At the r2SCAN+rVV10 level, an O atom (in C4H8O; bonded to C, and to Si of the surface) of reacted butanal (turned into C5H11O (with CH3 from the slab, on Si)) on OSiMe3- and OH-terminated amorphous SiO2 (2.1 and 2.1 per nm², respectively) (coverage 0.69 per nm²) (remark: one small patch, and a learned potential made the glass; the surface is metastable, as it has a lower form; other products may be lower) shows a bond length O-C of 1.44 Å, a bond length O-Si (to the surface) of 1.64 Å and a height above the adsorbate-free surface's top heavy atom of -0.4 Å. At the r2SCAN molecular dynamics level, the aluminum recoil atom in Al1 Sb1 in F-43m (bonded to 4 Sb, 144-atom cell at 0 K, kicked along [-1 0.15 0.55], 46° from pointing at a bonded neighbour, on a line that passes 1.2 Å from the Sb atom 5.0 Å ahead, one trajectory after a recoil of 20.6 eV) shows a kinetic energy of the struck atom (at 404.51 fs) of 0.68 eV, a kinetic energy of the struck atom (at 607.51 fs) of 0.01 eV, a kinetic energy of the struck atom (at 911.2 fs) of 0.03 eV and a kinetic energy of the struck atom (at 1369.18 fs) of 0.10 eV. According to HSE06 on r2SCAN geometries, Ge (Fd-3m) with O on 3.12% of the Ge sites (1.4×10²¹ cm⁻³) (periodic array of neutral dopants, at the undoped r2SCAN lattice, site symmetry mm2, no spin-orbit coupling, conduction band edge taken at L) (remark: not checked against measurements; the host is distorted throughout the cell; another form is close in energy, and other methods may prefer it; its carriers are neither clearly free nor bound) has a shift on doping of the fourth-lowest level into which the conduction band edge splits of 0.237 eV, a spectral weight of the fourth-lowest level into which the conduction band edge splits of 15 %, a shift on doping of the fifth-lowest level into which the conduction band edge splits of 0.401 eV and a spectral weight of the fifth-lowest level into which the conduction band edge splits of 15 %. At the DLPNO-CCSD(T)/CBS//B3LYP-D4 plus ωB97M-V/SMD solvation level, aqueous acid attack by H3O⁺ on cluster-modeled AlN (Al(OH)2(H2O)-NH2) with hydrolytic Al-N bond rupture (3 further explicit waters, etchant at 1 mol/L, hydrolysis) (remark: this method missed its lab check; the change with temperature is unreliable; the metal has fewer neighbors than in many solids, so may react far more easily than its film; the metal may hold too few waters; ωB97M-V's barriers on metals are below measured ones) shows a log10 of the Eyring rate per bond in s⁻¹ (80 °C, 1 mol/L of etchant) of 5.9 and a log10 of the Eyring rate per bond in s⁻¹ (160 °C, 1 mol/L of etchant) of 5.3.